First-principles data

We ran r²SCAN+rVV10 on Cu (111) (Fm-3m)/RuSi (110) (P213) and found that its shortest interatomic distance across the interface is 2.23 Å and its interface dipole is -0.380 eV.
We ran r²SCAN+rVV10 on W5Si3 (100) (I4/mcm)/SrSe (100) (Fm-3m) and found that its shortest interatomic distance across the interface is 2.59 Å and its interface dipole is 1.23 eV.
When YbSi2 (10-11) (P6/mmm)/BaTiO3 (010) (Amm2) is calculated with r²SCAN+rVV10, the shortest interatomic distance across the interface is 2.15 Å and the interface dipole is 0.528 eV.
When NbN (10-10) (P-6m2)/MgB7 (010) (Imma) is calculated with r²SCAN+rVV10, the shortest interatomic distance across the interface is 1.60 Å and the interface dipole is 2.42 eV.
We ran r²SCAN+rVV10 on NbSb2 (20-1) (C2/m)/YAlO3 (001) (Pnma) and found that its shortest interatomic distance across the interface is 2.15 Å and its interface dipole is 1.16 eV.
When PtCoO2 (0001) (R-3m)/Si2N2O (100) (Cmc21) is calculated with r²SCAN+rVV10, the shortest interatomic distance across the interface is 2.00 Å.
When Im-3m Li(110) on Cmce BaSiN2(010) is calculated with r²SCAN+rVV10, the shortest interatomic distance across the interface is 2.02 Å and the interface dipole is 3.28 eV.
We ran r²SCAN+rVV10 on I4/mmm HfH2(101) on I-42d AgInTe2(001) and found that its shortest interatomic distance across the interface is 2.54 Å and its interface dipole is -1.91 eV.
When TaO2 (101) (P42/mnm)/CuAlO2 (11-20) (P63/mmc), coincidence cell 2 is calculated with r²SCAN+rVV10, the shortest interatomic distance across the interface is 1.81 Å and the interface dipole is 0.895 eV.
When YPd3 (111) (Pm-3m)/Sb2Te3 (0001) (R-3m) is calculated with r²SCAN+rVV10, the shortest interatomic distance across the interface is 2.62 Å and the interface dipole is -0.185 eV.
We ran r²SCAN+rVV10 on CuAl2 (211) (I4/mcm)/BaSb2O6 (10-11) (P-31m) and found that its shortest interatomic distance across the interface is 1.74 Å and its interface dipole is -0.319 eV.
We ran r²SCAN+rVV10 on PdP2O6 (210) (Pmna)/Ge (100) (Fd-3m) and found that its shortest interatomic distance across the interface is 1.88 Å and its interface dipole is 2.57 eV.
We ran r²SCAN+rVV10 on Cmce CoGe2(111) on P63mc AlN(10-10), fit 4 and found that its shortest interatomic distance across the interface is 1.84 Å and its interface dipole is 1.36 eV.
We ran r²SCAN+rVV10 on Co2B (110) (I4/mcm)/MoO3 (100) (Pnma) and found that its shortest interatomic distance across the interface is 1.88 Å and its interface dipole is -1.73 eV.
When Cu (100) (Fm-3m)/ZnSiN2 (100) (Pna21), coincidence cell 2 is calculated with r²SCAN+rVV10, the shortest interatomic distance across the interface is 1.93 Å and the interface dipole is -0.165 eV.
We ran r²SCAN+rVV10 on Fm-3m Pt(111) on P-3m1 SrZn2As2(0001) and found that its shortest interatomic distance across the interface is 2.45 Å and its interface dipole is 1.61 eV.
We ran r²SCAN+rVV10 on C2/c Cu6Sn5(100) on P42/nmc HfO2(100), fit 2 and found that its shortest interatomic distance across the interface is 2.11 Å and its interface dipole is 1.39 eV.
We ran r²SCAN+rVV10 on Cmce P(010) on Fd-3m Si(111) and found that its shortest interatomic distance across the interface is 2.27 Å.
We ran r²SCAN+rVV10 on ZrC (100) (Fm-3m)/TaAs (001) (I41md) and found that its shortest interatomic distance across the interface is 2.09 Å and its Φ(ZrC) − Φ(TaAs) is -0.0484 eV.
When TaO2 (100) (P42/mnm)/MgO (100) (Fm-3m) is calculated with r²SCAN+rVV10, the shortest interatomic distance across the interface is 1.97 Å and the interface dipole is 1.45 eV.
When Fm-3m Pb(110) on R-3 CaPtF6(11-20), fit 2 is calculated with r²SCAN+rVV10, the shortest interatomic distance across the interface is 2.21 Å and the interface dipole is -2.85 eV.
When Ti5Te4 (110) (I4/m)/SrO (100) (Fm-3m) is calculated with r²SCAN+rVV10, the shortest interatomic distance across the interface is 1.88 Å and the interface dipole is 2.59 eV.
When TaN (100) (Fm-3m)/Rb2S3 (110) (Cmc21) is calculated with r²SCAN+rVV10, the shortest interatomic distance across the interface is 2.56 Å and the interface dipole is 1.02 eV.
When Ti (10-11) (P63/mmc)/SiS2 (010) (Ibam) is calculated with r²SCAN+rVV10, the shortest interatomic distance across the interface is 2.28 Å and the interface dipole is -0.700 eV.
We ran r²SCAN+rVV10 on VB (010) (Cmcm)/BaMg2As2 (0001) (P-3m1), coincidence cell 2 and found that its shortest interatomic distance across the interface is 2.47 Å and its interface dipole is 1.17 eV.
When Pnma ZrGe(010) on Fm-3m PbSe(100) is calculated with r²SCAN+rVV10, the shortest interatomic distance across the interface is 2.71 Å and the interface dipole is -0.0387 eV.
We ran r²SCAN+rVV10 on Au (111) (Fm-3m)/SrCaSi (100) (Pnma) and found that its shortest interatomic distance across the interface is 2.31 Å and its interface dipole is 2.96 eV.
When PdCu3 (100) (Pm-3m)/TaB (010) (Cmcm) is calculated with r²SCAN+rVV10, the shortest interatomic distance across the interface is 2.52 Å.
We ran r²SCAN+rVV10 on Al (110) (Fm-3m)/BeS (110) (F-43m) and found that its shortest interatomic distance across the interface is 2.46 Å and its interface dipole is 0.0591 eV.
We ran r²SCAN+rVV10 on TiAl (001) (P4/mmm)/HfSiO4 (100) (I41/amd) and found that its shortest interatomic distance across the interface is 1.93 Å and its interface dipole is 0.506 eV.
When Pt3Ge2 (100) (Pnma)/K2PtS2 (001) (Immm) is calculated with r²SCAN+rVV10, the shortest interatomic distance across the interface is 2.39 Å and the interface dipole is 4.04 eV.
When Im-3m Nb(110) on C2/m In2Si2O7(110) is calculated with r²SCAN+rVV10, the shortest interatomic distance across the interface is 2.15 Å and the interface dipole is 0.545 eV.